Calculated properties

A C atom (bonded to H, 2 C and Ru; one of 5 alike) of intact adsorbed RuCpEt(CO)2 on W(110) (clean surface) (coverage 0.88 × 10¹⁴ cm⁻²) was studied in r²SCAN ΔSCF on r²SCAN+rVV10 geometries (remark: not checked against measurements; a charge-transfer final state, so the main line may lie higher), where its core-level C 1s binding-energy shift (relative to C bonded to H, 2 C and Ru in gaseous RuCpEt(CO)2, after adding the adsorbate-free surface's work function) equals -0.94 eV and its final-state (screening) part of the C 1s shift (relative to C bonded to H, 2 C and Ru in gaseous RuCpEt(CO)2, after adding the adsorbate-free surface's work function) equals -1.98 eV.